Compound  Case  Functional  Remark  La(attacked)–O(leaving) distance [Å]  Interatomic distance from the attacked La center to the N of the reacting molecule [Å]  N–H distance (N from the molecule, H the transferred atom) [Å]  Distance between the leaving O and the transferred H [Å]
LaAlO₃ in non-crystalline form  reaction La-O + NH3 → La-NH2 + H-O of one molecule with one La-O bond, at one 2.33 Å bond picked as typical, with the attacked La bonded to 7 O, and the leaving O to 1 Al and 2 La at angles of 98° and 131° to the bond, in the product  r²SCAN+rVV10  a learned potential made the glass; other bonds change too  3.47  2.61  2.57  0.98